Computed values

According to PBEsol, Ta substituting for Li (site 2 of 2) in hexagonal LiO (P63/mmc) (1 in 16) has a cell parameter a of 3.011 Å, a length of lattice vector c of 8.752 Å, an average distance from the dopant site to its 6 nearest neighbors of 2.023 Å and a lattice volume change on a per-atom basis of 7.519 %.

According to r2SCAN, Ir2S3 (iridium sesquisulfide) (Pbcn) has a cell parameter a of 8.501 Å, a lattice parameter b of 6.027 Å and a length of lattice vector c of 6.167 Å.